Calculated properties

Sn-on-Zn substitutional defect near the amorphous Al2O3/amorphous InGaZn4O7 heterointerface, 3-coordinated site (all O) in amorphous Al2O3, 0.3 Å away from interface 2 by HISS (remark: one site in one model; the same calculation in HSE06 missed its lab check) → Fermi level above the amorphous InGaZn4O7 VBM at which charge states +2 and 0 have equal formation energy 2.43 eV